DFT results

Formula; Symmetry; System; Functional; Remark; Result
PuZn₂; Fd-3m; -; r²SCAN; -; "density of states within about 0.4 eV of the Fermi energy 1.303 states/eV per atom; spin polarization P close to the Fermi level 52.74 %; highest spin moment of any atom 5.181 μ_B"
Cl₅CoTl₃; I4/mcm; -; r2SCAN+rVV10; -; highest spin moment of any atom 2.525 μ_B
Sr2CuAu3Sn4; P1; -; GGA-PBEsol; -; V/N 24.0 Å3/atom
L12 PtNi3; Pm-3m; (311) surface, 4.3 Å film; MEAM (force field); -; specific surface energy 2.17 J/m2
AlCo₄GeMn₂; R-3m; molybdenum-for-manganese substitution (Mo_{Mn}), 1 of 8 replaced; SevenNet-0 (machine-learned potential); -; substitution energy 0.70 eV
Fe₂Mg(10-10) surface; P6₃/mmc; t_film = 8.3 Å; r²SCAN; -; "⟨dNN⟩ 2.564 Å; film thickness (nucleus to nucleus) 7.033 Å; min. internuclear distance 2.378 Å"
BaCu₃O₄; Cmmm; -; HSE; doubtful; net spin moment 0.12 Bohr magnetons per atom
MoN₄Ti₄; I4/m; -; r2SCAN+SOC; -; density of states within about 0.2 eV of the Fermi energy 0.295 states/eV per atom